Computed values

Calculations on the reaction HfCp2Me2 → Hf(C5H5)2Me* + Me* (HfCp2Me2 = bis(cyclopentadienyl)dimethylhafnium) at a full inhibitor layer of acetic acid (bound by AcOH → C2H3O2* + ½ H2; 7.4 per nm²), less one molecule per cell, on bare W(110) (1.48 nm² cell, gas at 10 Pa) with transition-state theory on optB88-vdW//r2SCAN+rVV10 (remark: not checked against measurements; from a constrained structure, not a true saddle; the inhibitors move aside, over an unknown barrier; with estimated vibrations) yield a lg(k/s⁻¹) for the reaction starting from the adsorbed state, 250 °C of -42.0.
With transition-state theory on r2SCAN+rVV10, we obtain for the reaction Hf(NMe2)4 → Hf(NMe2)3* + NMe2* (Hf(NMe2)4 = tetrakis(dimethylamido)hafnium) at a full inhibitor layer of benzenethiol (bound by PhSH → C6H5* + S* + ½ H2; 1.9 per nm²) on pristine Ru(0001) (1.57 nm² cell, gas at 10 Pa) (remark: not checked against measurements; an unconfirmed saddle; the inhibitors move aside, over an unknown barrier; the product can fall back, so it assumes a further step that takes 1 s; with estimated vibrations) a log10(net TOF / s⁻¹) at 150 °C, without competing reactions of -22.5, a log10(net TOF / s⁻¹) at 250 °C, without competing reactions of -19.9 and a log10(net TOF / s⁻¹) at 350 °C, without competing reactions of -19.7.
With r²SCAN, we obtain for an H atom (of a hydroxyl; nearest O at 0.969 and 2.30 Å; its O has Zn at 1.95 Å (which has 5 O), Ga at 1.96 Å (5 O)) at interstitial H (charge -1; as a hydroxyl; nearest metals Zn at 2.4 Å, Ga at 2.4 Å, Ga at 2.9 Å, Ga at 3.1 Å and Ga at 3.6 Å) in amorphous Ga-Zn-O with Ga:Zn = 5:1 (remark: such values missed their lab check, which had only other elements; a learned potential made the glass; metals trap two of the electrons, and in HSE06 such forms are almost never as stable as charge +1; includes a lasting rearrangement of the glass) a NQCC C_Q for ²H of 0.286 MHz and an electric field gradient asymmetry parameter of 0.09.
With r2SCAN+rVV10, we obtain for the reaction Ge-O + H2 → Ge-H + H-O of one molecule with one Ge-O bond in vitreous GeO₂ (at one 1.77 Å bond picked for a low transition state, with the attacked Ge bonded to 4 O, and the leaving O to 2 Ge at an angle of 116° to the bond) (remark: a learned potential made the glass) a calculated E_LUMO − E_HOMO at Γ for the starting cell without the molecule of 3.80 eV and a calculated Γ-point band gap of the supercell in the pre-reaction complex of 3.83 eV.
With r2SCAN+rVV10//rev-vdW-DF2, we obtain for SiIN(CH₃)₂* → N(CH₃)₂* + SiI* on Si-terminated tetragonal WSi₂(112) (remark: not checked against measurements) a reaction energy at infinite separation of the adsorbed species of -0.06 eV.
Calculations on an O atom (of a hydroxyl; neighbours Zn at 2.10 Å (which has 4 O), In at 2.18 Å (6 O), In at 2.35 Å (5 O); H at 0.996 Å; 1.0 Å from the defect) at interstitial H (charge +1; as a hydroxyl; nearest metals Zn at 2.2 Å, Zn at 2.5 Å, In at 2.6 Å, In at 2.8 Å and In at 2.8 Å) in amorphous mixed oxide of indium, gallium and zinc in the atomic proportions 1:1:2 with r2SCAN ΔSCF (remark: a learned potential made the glass; without the cell's charged background, about 0.2 eV higher per unit of positive charge) yield a XPS chemical shift ΔEb of the O 1s level relative to its mean in the defect-free film of 1.25 eV.
Calculations on F on O's site next to P on Si's site in Si2N2O (Cmc21) (charge 0, atom: P with 3 N at 1.73 to 1.76 Å, part of the defect) with r²SCAN yield a ground-state partial charge on phosphorus from Bader analysis of 2.03 e.
Calculations on Cl abstraction from adsorbed cyclo[C(CH₂CH₃)(SiCl₂)CHCHCHCH] giving adsorbed cyclo[C(CH₂CH₃)(SiCl)CHCHCHCH] and adsorbed Cl on Ru/Si-terminated CsCl-type RuSi(110) with r2SCAN+rVV10//rev-vdW-DF2 (remark: the same calculation in rev-vdW-DF2 missed its lab check) yield an activation energy from the adsorbed reactant of 0.68 eV.